DFT results

* KLaHgSe<sub>3</sub> (Cmcm): r2SCAN+rVV10 nearest-neighbour Hg–Se distance 2.61 angstrom, nearest-neighbour La–Se distance 3.03 angstrom, nearest-neighbour K–Se distance 3.31 angstrom
* C<sub>6</sub>H<sub>20</sub>N<sub>4</sub>Si (P-1): r2SCAN+rVV10 nearest-neighbour N–H distance 1.02 angstrom, nearest-neighbour H–C distance 1.09 angstrom, first-neighbor distance r(N–N) 1.42 angstrom, nearest-neighbour N–Si distance 1.72 angstrom
* Sc<sub>9</sub>Ga<sub>3</sub>O<sub>2</sub> (P-3m1): r2SCAN nearest-neighbour Sc–O distance 2.16 angstrom, nearest-neighbour Sc–Ga distance 3.08 angstrom
* Ce<sub>2</sub>ScI<sub>6</sub> (C2/m): r2SCAN+rVV10 nearest-neighbour Sc–I distance 2.97 angstrom, nearest-neighbour Ce–I distance 3.22 angstrom
* TiNb<sub>2</sub>V<sub>2</sub>B<sub>6</sub> (Cmmm): r2SCAN first-neighbor distance r(B–B) 1.76 angstrom, nearest-neighbour V–B distance 2.25 angstrom, nearest-neighbour Nb–B distance 2.35 angstrom, nearest-neighbour Ti–B distance 2.38 angstrom
* Ti2TaSn (Cmcm): r2SCAN nearest-neighbour Ti–Ta distance 2.76 angstrom, nearest-neighbour Ti–Sn distance 2.81 angstrom
* Ba2N2Se (C2/c): r2SCAN+rVV10 first-neighbor distance r(N–N) 1.23 angstrom, nearest-neighbour Ba–N distance 2.67 angstrom, nearest-neighbour Ba–Se distance 3.24 angstrom
* K<sub>2</sub>Ag<sub>2</sub>NpTe<sub>4</sub> (C2/m): r2SCAN+rVV10 nearest-neighbour Ag–Te distance 2.80 angstrom, nearest-neighbour Np–Te distance 3.06 angstrom, nearest-neighbour K–Te distance 3.50 angstrom